r2SCAN ΔSCF on r2SCAN+rVV10 geometries run on CoSi2(111) without adsorbates, its outer trilayer consisting of one Co plane between two Si planes, Si atom (bonded to O and 3 C) of intact adsorbed SiMe3(OMe), coverage 0.91 per nm² (remark: its lab check passed, but had no case like this) finished: Si 2p3/2 CLS in the initial-state approximation, relative to the substrate peak = 0.36 eV